formula & symmetry & method & result \\
\hline
La6Ni2Ge & Immm & r2SCAN & resistivity times mean free path along worst axis 37.6 ×10⁻¹⁶ Ω m² \\
Y₆GeSi₂Te₃ & No. 12 & r²SCAN+rVV10 & resistivity times mean free path along worst axis 89.4 ×10⁻¹⁶ Ω m² \\
Co-Rh-Ir compound CoRhIr₂ & No. 139 & r2SCAN & resistivity times mean free path along worst axis 7.92 ×10⁻¹⁶ Ω m²; spin polarisation of current -20 % \\
ytterbium cobalt carbide (YbCoC₂) & No. 38 & r2SCAN & resistivity times mean free path along worst axis 57.2 ×10⁻¹⁶ Ω m²; spin polarisation of current 60 % \\
nickel gold selenide (NiAuSe₂) & No. 194 & r2SCAN & resistivity times mean free path along worst axis 146 ×10⁻¹⁶ Ω m² \\
Y-Au-Ga compound YAu₂Ga & No. 194 & r2SCAN & resistivity times mean free path along worst axis 17.6 ×10⁻¹⁶ Ω m² \\
sodium palladium plutonium sulfide (NaPdPu₂S₄) & No. 63 & r2SCAN & resistivity times mean free path along worst axis 290 ×10⁻¹⁶ Ω m²; spin polarisation of current 92 % \\
Sc-Hf-Au compound ScHfAu₆ & No. 25 & r2SCAN & resistivity times mean free path along worst axis 19.5 ×10⁻¹⁶ Ω m² \\
praseodymium nickel boride (PrNi₁₂B₆) & No. 36 & r2SCAN & resistivity times mean free path along worst axis 43.4 ×10⁻¹⁶ Ω m² \\
barium gold silicide (BaAuSi) & No. 187 & r2SCAN & resistivity times mean free path along worst axis 84.2 ×10⁻¹⁶ Ω m² \\
Ba-Ag-Zn compound Ba₂Ag₆Zn₃ & No. 189 & r2SCAN & resistivity times mean free path along worst axis 20.6 ×10⁻¹⁶ Ω m² \\
Hf6NiGa2 & P-62m & r2SCAN & resistivity times mean free path along worst axis 36.0 ×10⁻¹⁶ Ω m² \\